First-principles data

* Li$_3$BaAg (P6$_3$/mmc, hexagonal): r2SCAN+rVV10 net magnetization 0.0 μB/atom
* inverse spinel Mn$_2$FeO$_4$ (Imma, orthorhombic): DFT-r2SCAN net magnetization 0.6 μB/atom [experiment: Mn2FeO4 (spinel): saturation moment per atom 0.221 μB]
* B1 ZrC: DFT-PBEsol net magnetization 0.0 μB/atom
* LuPdGa$_2$ (Cmcm, orthorhombic): DFT-PBEsol net magnetization 0.0 μB/atom
* Ir$_2$BeSi (Fm$\bar{3}$m, cubic): DFT-r2SCAN net magnetization 0.0 μB/atom
* Y$_6$IrO$_{12}$ (R$\bar{3}$, rhombohedral): DFT-r2SCAN net magnetization 0.0 μB/atom
* Sc2ZrOs2Cd (P-3m1): DFT-r2SCAN net magnetization 0.0 μB/atom
* Bi3AsTe3 (P21/m): r2SCAN+rVV10 net magnetization 0.0 μB/atom
* BaAg$_6$Sn$_2$ (P4/mmm, tetragonal): r2SCAN+rVV10 net magnetization 0.0 μB/atom
* TaAlGe (P3$_2$12, trigonal): DFT-r2SCAN net magnetization 0.0 μB/atom
* Tl$_2$BaSnTe$_4$ (I$\bar{4}$2m, tetragonal): r2SCAN+rVV10 net magnetization 0.0 μB/atom
* Cu$_8$Sn$_3$RuSe$_4$S$_8$ (Cm, monoclinic): DFT-r2SCAN net magnetization 0.0 μB/atom